Relaxed structures from a DFT study of these cases:
- interstitial Ar in ScAl (Pm-3m)
- a neutral Al vacancy in ScAl (Pm-3m)
- Ar trapped at a vacancy of Al in ScAl (Pm-3m)
- a neutral Sc vacancy in ScAl (Pm-3m)
- Ar trapped at a vacancy of Sc in ScAl (Pm-3m)
- Ar migration by the interstitial mechanism in ScAl (Pm-3m)

They can include metastable forms, forms that only their symmetry keeps from distorting, and reference structures, such as a clean host or a free molecule. Many lattices were held, and may come from another functional. Learned potentials proposed many of the starting structures, and made any amorphous part.

A supercell (54 Al, 1 Ar and 54 Sc atoms), relaxed in r2SCAN:
109
Lattice="10.1124 0 10.1124 0 10.1124 10.1124 0 -10.1124 10.1124" pbc="T T T"
Al 1.683 1.645 5.025
Al 1.682 -1.701 5.084
Sc 0.008 -6.742 6.75
Sc 0.01 3.371 6.739
Sc 3.357 3.371 6.741
Sc 3.373 0.002 6.754
Al 1.682 -1.672 8.406
Al 5.107 -1.66 8.379
Al 1.683 1.687 8.431
Al 5.061 1.699 8.425
Al 1.683 5.056 8.43
Al 1.684 -5.018 8.461
Sc 3.456 -3.293 10.024
Sc 3.378 0.012 10.106
Sc 6.729 0.001 10.116
Sc 3.373 3.371 10.11
Sc 6.744 3.37 10.13
Al 1.689 -9.153 11.804
Ar 1.689 -6.74 11.793
Al 5.016 -5.009 11.802
Al 1.694 -4.329 11.807
Al 1.689 -1.671 11.804
Al 5.074 -1.676 11.801
Al 8.404 -1.697 11.801
Al 8.461 1.641 11.802
Al 1.687 1.692 11.802
Al 5.05 1.689 11.801
Al 1.687 5.051 11.802
Al 5.051 5.053 11.801
Al 1.687 8.412 11.802
Sc 6.75 -3.373 13.488
Sc 10.102 -3.385 13.494
Sc 3.38 0.013 13.497
Sc 6.729 0.001 13.487
Sc 3.374 3.372 13.493
Sc 6.744 3.37 13.472
Sc 3.38 6.728 13.497
Sc 6.729 6.741 13.488
Sc 3.474 -6.74 13.591
Sc 3.459 -3.29 13.581
Sc 10.026 -0.08 13.573
Sc 10.009 3.372 13.585
Sc 3.456 10.032 13.578
Al 1.683 -5.015 15.139
Al 5.092 -8.434 15.207
Al 8.418 -5.072 15.176
Al 5.094 -5.05 15.209
Al 1.682 -1.671 15.196
Al 5.109 -1.659 15.225
Al 8.376 -1.71 15.22
Al 1.683 1.688 15.171
Al 5.064 1.699 15.179
Al 8.391 1.678 15.202
Al 5.064 5.041 15.179
Al 1.683 5.054 15.172
Al 8.39 5.063 15.202
Al 5.108 8.402 15.224
Sc 10.105 -3.374 16.849
Sc 3.373 0.002 16.848
Sc 3.374 6.74 16.848
Sc 6.741 -10.087 16.856
Sc 6.742 -6.743 16.859
Sc 3.374 -3.372 16.867
Sc 6.742 -3.395 16.858
Sc 6.746 0.026 16.858
Sc 10.106 0.002 16.866
Sc 3.359 3.37 16.861
Sc 6.744 3.37 16.857
Sc 6.745 6.717 16.857
Sc 10.105 6.739 16.867
Al 8.388 -8.438 18.51
Al 5.062 -5.071 18.537
Al 8.388 -5.046 18.511
Al 1.683 -1.7 18.518
Al 5.107 -1.708 18.491
Al 8.377 -1.662 18.497
Al 5.094 1.676 18.506
Al 8.422 1.701 18.542
Al 8.42 5.04 18.541
Al 5.095 5.065 18.505
Al 8.376 8.405 18.495
Al 1.683 1.646 18.575
Sc 10.004 -6.742 20.123
Sc 10.029 -3.295 20.145
Sc 3.455 -0.078 20.138
Sc 3.477 3.371 20.12
Sc 10.028 10.035 20.143
Sc 3.379 -3.383 20.218
Sc 6.729 -3.372 20.227
Sc 6.75 0.002 20.228
Sc 10.104 0.011 20.222
Sc 6.733 3.37 20.244
Sc 10.111 3.372 20.225
Sc 6.75 6.74 20.226
Sc 10.103 6.73 20.22
Al 8.459 -5.013 21.914
Al 5.075 -1.695 21.914
Al 8.403 -1.675 21.913
Al 5.015 1.639 21.915
Al 8.43 1.69 21.913
Al 8.428 5.052 21.912
Sc 6.751 0.002 23.6
Sc 10.103 0.013 23.606
Sc 6.734 3.371 23.583
Sc 10.109 3.372 23.603
Sc 10.025 -3.292 23.684
Al 8.376 -1.66 25.332
Al 8.419 1.701 25.287
Sc 10.106 0.003 26.96

A supercell (53 Al, 1 Ar and 54 Sc atoms), relaxed in r2SCAN:
108
Lattice="10.1124 0 10.1124 0 10.1124 10.1124 0 -10.1124 10.1124" pbc="T T T"
Ar 1.683 1.683 4.328
Al 1.685 -1.695 5.067
Sc 0.015 0.015 6.736
Sc 3.355 0.015 6.736
Sc 0.015 3.355 6.736
Sc 3.356 3.355 6.736
Sc 0.002 -3.381 6.76
Sc 3.369 -3.381 6.76
Sc 6.752 0.002 6.76
Sc 0.003 6.751 6.76
Al 1.685 -5.056 8.445
Al 1.685 -1.68 8.43
Al 5.044 -1.673 8.42
Al 1.685 1.685 8.411
Al 5.051 1.685 8.43
Al 1.686 5.05 8.43
Sc 3.421 -6.691 10.116
Sc 0.001 -3.366 10.116
Sc 3.37 -3.366 10.116
Sc 10.062 -0.051 10.116
Sc 0 0 10.121
Sc 3.371 0 10.121
Sc 6.737 0.001 10.116
Sc 0 3.37 10.121
Sc 3.371 3.37 10.121
Sc 6.737 3.37 10.116
Sc 0.001 6.736 10.116
Sc 3.37 6.736 10.116
Al 1.686 -8.427 11.498
Al 1.686 -5.035 11.82
Al 5.092 -5.021 11.799
Al 1.686 -1.693 11.803
Al 5.068 -1.697 11.792
Al 8.39 -1.723 11.798
Al 1.686 1.685 11.812
Al 5.064 1.685 11.803
Al 8.405 1.685 11.82
Al 1.686 5.063 11.803
Al 5.068 5.067 11.793
Al 1.686 8.404 11.82
Sc 3.432 -6.681 13.487
Sc 6.758 -6.725 13.496
Sc 3.388 -3.355 13.496
Sc 6.742 -3.371 13.507
Sc 10.096 -3.388 13.495
Sc 10.05 -0.064 13.485
Sc 3.378 -0.007 13.484
Sc 6.726 -0.017 13.495
Sc 3.378 3.377 13.485
Sc 6.726 3.387 13.496
Sc 10.051 3.432 13.487
Sc 3.388 6.725 13.496
Sc 6.742 6.741 13.507
Sc 3.432 10.05 13.486
Al 5.064 -8.428 15.179
Al 8.43 -5.059 15.199
Al 1.686 -5.049 15.179
Al 5.063 -5.05 15.205
Al 1.685 -1.676 15.175
Al 5.054 -1.683 15.199
Al 8.42 -1.693 15.206
Al 1.685 1.685 15.153
Al 5.047 1.685 15.175
Al 8.418 1.685 15.179
Al 1.685 5.046 15.175
Al 5.054 5.053 15.199
Al 8.42 5.063 15.205
Al 5.063 8.42 15.205
Sc 6.752 -6.745 16.872
Sc 3.368 -3.361 16.872
Sc 6.742 -3.371 16.867
Sc 0.017 0.017 16.872
Sc 3.354 0.017 16.872
Sc 6.732 0.002 16.873
Sc 0.018 3.353 16.872
Sc 3.353 3.353 16.872
Sc 6.732 3.368 16.873
Sc 6.742 6.742 16.867
Al 5.044 -5.069 18.532
Al 8.424 -5.053 18.529
Al 5.06 -1.69 18.529
Al 8.439 -1.674 18.533
Al 8.432 1.685 18.543
Al 8.439 5.044 18.533
Al 5.06 5.059 18.528
Al 8.424 8.423 18.529
Al 8.427 -8.427 18.558
Al 1.686 -1.686 18.558
Al 1.686 1.685 18.635
Al 5.057 1.685 18.558
Sc 10.062 -6.692 20.228
Sc 6.742 -3.372 20.203
Sc 3.421 -0.051 20.228
Sc 6.746 0 20.229
Sc 6.746 3.37 20.228
Sc 6.741 6.741 20.202
Al 8.392 -5.021 21.912
Al 5.092 -1.722 21.911
Al 8.416 -1.697 21.905
Al 5.078 1.685 21.932
Al 8.42 1.685 21.916
Al 8.415 5.067 21.905
Sc 10.096 -3.355 23.608
Sc 6.758 -0.017 23.608
Sc 10.106 -0.007 23.596
Sc 10.105 3.378 23.596
Al 8.43 -1.683 25.311
Al 8.437 1.685 25.288

A supercell (54 Al, 1 Ar and 53 Sc atoms), relaxed in r2SCAN:
108
Lattice="10.1124 0 10.1124 0 10.1124 10.1124 0 -10.1124 10.1124" pbc="T T T"
Sc 0.006 0.002 3.202
Al 1.682 -1.701 4.981
Al 1.676 1.708 4.983
Sc 3.348 -3.347 6.747
Sc 0.005 0.001 6.673
Sc 3.34 0.005 6.73
Sc 3.344 3.349 6.751
Al 1.67 -5.091 8.386
Al 1.657 -1.662 8.441
Al 5.07 -1.672 8.406
Al 1.653 1.664 8.446
Al 5.068 1.679 8.413
Al 1.67 5.106 8.386
Sc 0.011 -6.832 10.118
Sc 0.01 -3.421 10.118
Sc 3.357 -3.372 10.093
Sc 0.029 -0.003 10.14
Sc 3.401 0 10.118
Sc 6.802 0.001 10.117
Sc 0.01 3.433 10.117
Sc 3.352 3.379 10.092
Sc 0.011 6.853 10.118
Ar 0.069 10.096 10.174
Al 1.709 -5.098 11.82
Al 5.06 -5.055 11.752
Al 1.686 -1.691 11.796
Al 5.076 -1.708 11.8
Al 1.681 1.693 11.79
Al 5.075 1.715 11.792
Al 1.709 5.112 11.82
Al 5.059 5.058 11.752
Al 1.822 -8.264 11.929
Al 8.297 -1.795 11.882
Al 8.307 1.797 11.871
Al 1.832 8.265 11.94
Sc 3.368 -10.104 13.477
Sc 3.37 -3.369 13.485
Sc 6.669 -3.432 13.541
Sc 10.084 -3.372 13.469
Sc 0.006 0.001 13.507
Sc 3.366 0.005 13.476
Sc 6.734 0.007 13.451
Sc 3.367 3.37 13.481
Sc 6.674 3.433 13.534
Sc 10.085 3.378 13.465
Sc 3.459 -6.649 13.572
Sc 3.464 6.649 13.579
Al 8.413 -1.665 15.101
Al 8.419 1.673 15.103
Al 5.068 -8.456 15.175
Al 1.634 -5.055 15.174
Al 5.102 -5.061 15.212
Al 8.431 -5.056 15.175
Al 1.685 -1.704 15.187
Al 5.067 -1.643 15.173
Al 1.678 1.711 15.186
Al 5.067 1.657 15.174
Al 5.102 5.049 15.212
Al 1.633 5.056 15.173
Al 8.43 5.056 15.175
Al 5.067 8.469 15.174
Sc 6.707 -6.712 16.817
Sc 3.431 -3.43 16.774
Sc 3.344 0.007 16.841
Sc 3.424 3.431 16.781
Sc 6.7 6.714 16.809
Sc 10.084 6.765 16.85
Sc 6.759 -10.105 16.869
Sc 10.085 -6.758 16.854
Sc 6.776 -3.325 16.883
Sc 10.096 -3.344 16.851
Sc 0.004 0.001 16.925
Sc 6.761 0.005 16.873
Sc 6.779 3.328 16.888
Sc 10.096 3.351 16.857
Al 1.781 -1.796 18.408
Al 1.77 1.796 18.419
Al 8.357 -8.366 18.477
Al 5.062 -5.054 18.533
Al 8.429 -5.083 18.539
Al 4.99 -1.669 18.521
Al 4.991 1.676 18.528
Al 5.062 5.057 18.533
Al 8.428 5.098 18.538
Al 8.347 8.366 18.466
Al 8.471 -1.637 18.585
Al 8.475 1.639 18.59
Sc 6.739 -6.752 20.196
Sc 3.36 -3.374 20.195
Sc 6.738 -3.348 20.206
Sc 3.213 0 20.231
Sc 6.669 0.001 20.23
Sc 3.356 3.382 20.195
Sc 6.743 3.355 20.206
Sc 6.735 6.759 20.196
Al 8.393 -5.091 21.891
Al 4.983 -1.707 21.91
Al 8.442 -1.665 21.877
Al 4.985 1.713 21.902
Al 8.447 1.667 21.871
Al 8.393 5.104 21.89
Sc 10.095 -3.371 23.579
Sc 6.753 -3.35 23.572
Sc 6.734 0.006 23.559
Sc 6.756 3.352 23.568
Sc 10.095 3.378 23.574
Al 8.409 -1.669 25.291
Al 8.415 1.677 25.291
